4H-SiC, substitutional calcium on the silicon site (Ca<sub>Si</sub>), 4H polytype, quasi-cubic Si site, q = +1, spin moment 3 μ<sub>B</sub>, defect density 1e20 cm⁻³, without phonon-carrier scattering, isotropic average | HSE06 (partly with r²SCAN force constants) + T-matrix and Boltzmann transport (remark: the same calculation in r2SCAN missed its lab check on dopants that give free carriers; the defect's scattering is probably a little low; leaves out scattering by the defect's spin or reorientation; from a small supercell, whose images affect the defect strongly) | lattice thermal conductivity at 200 K 240 W/(m K) | lattice thermal conductivity at 400 K 125 W/(m K) | lattice thermal conductivity at 600 K 88.9 W/(m K)